1. adsorbate-free Rh (111) facet, surface Rh atom (bonded to 9 Rh, and to C of the adsorbate; 0.1 Å above the adsorbate-free surface's top heavy atom; one of 2 alike) beside intact adsorbed benzotriazole, at a coverage of 1.01/nm²: r2SCAN ΔSCF on r2SCAN+rVV10 geometries (remark: its lab check passed, but had no case like this) Rh 3d5/2 binding energy (referenced to the Fermi level, calibrated to one measured line) 306.93 eV, Rh 3d5/2 relative binding energy (substrate line set to zero) -0.29 eV, Rh 3d5/2 XPS shift due to initial-state effects, measured from the substrate's own peak -0.48 eV, final-state component of the Rh 3d5/2 CLS (referenced to the substrate line) 0.19 eV